Calculated properties

According to DFT-r2SCAN, the Pd_{Ni} defect in orthorhombic NiSi (space group Pnma) (remark: not checked against measurements) has a defect relaxation volume of 6.3 Å³, a biaxial strain coefficient of the formation energy, (001) plane, tensile strain positive of -76 meV/% and a dE_f/dε (uniaxial stress ∥ [100], tensile ε > 0) of -31 meV/%.